Simulation summary

compound  symmetry  system  theory  remark  density of states within about 0.2 eV of the Fermi level [states/eV per atom]
AlCoIrMg  No. 216  -  r²SCAN+SOC  -  0.373
NiAu2In  -  (100) film, about 8 Å thick ({110} on the underlying tetragonal axes), with Ag for the outermost In  PBEsol  doubtful  0.534
(110) InAgPdHf surface  No. 216  slab thickness = 11.6 Å  PBEsol  -  0.603
GaAg2BaGe  -  (100)-oriented film, roughly 9 angstroms thick, using the ordered phase's crystallographic axes, outermost silver atoms replaced by zinc  AM05  doubtful  0.540